Computed values

We ran r2SCAN meta-GGA on CuAuZn$_2$ (I4/mmm) and found that its Fermi-level density of states is 0.24 per eV per atom.